Calculated properties

| compound | system | method | remark | result |
|---|---|---|---|---|
| gaseous FeI2 | name: iron diiodide | ωB97X-D3(BJ) | - | zero-point energy 0.039 eV |
| gaseous InHMe2 | name: hydridodimethylindium | ωB97X-D3(BJ) | - | zero-point energy 2.086 eV |
| gaseous ZnH(OtBu)⁻ | doublet, anion of: (tert-butoxo)hydridozinc | ωB97X-D3(BJ) | the ion is at best metastable | zero-point energy 3.522 eV |
| gaseous GePhCl3⁻ | doublet, anion of: trichloro(phenyl)germane | ωB97X-D3(BJ) | - | zero-point energy 2.570 eV |
| gaseous RhHF2 | name: difluorohydridorhodium | ωB97X-D3(BJ) | - | zero-point energy 0.284 eV |
| gaseous InH(OH2) | name: aquahydridoindium | ωB97X-D3(BJ) | - | zero-point energy 0.766 eV; lowest harmonic vibrational frequency 160 cm⁻¹; highest normal-mode frequency (harmonic) 3918 cm⁻¹ |
| gaseous ZnMe(CH2Ph)⁺ | doublet, cation of: (benzyl)(methyl)zinc | ωB97X-D3(BJ) | - | zero-point energy 4.187 eV |
| gaseous Ni(CO)3(N2)⁻ | doublet, in loosely held pieces, anion of: tricarbonyl(dinitrogen)nickel | ωB97X-D3(BJ) | - | zero-point energy 0.802 eV |